Compound & Space group & Case & Functional & Density of states within about 0.4 eV of the Fermi energy [states/eV per atom] \\
\hline
ScNbB3 & Cmcm & - & r2SCAN meta-GGA & 0.277 \\
Ca2Pd3Zn & No. 166 & neutral Pd-on-Zn antisite defect (Pd(Zn)), cell size N_atoms = 24 & HSE06 hybrid DFT & 0.274 \\
Ti3AlC & No. 166 & Nb substituting for Al (Nb(Al)), substitution level 1/7 & r2SCAN+SOC & 0.598 \\
Ca3Au4Ge2 & No. 12 & neutral Au vacancy (V(Au)) (9-fold site), cell size N_atoms = 36 & HSE06 hybrid DFT & 0.364 \\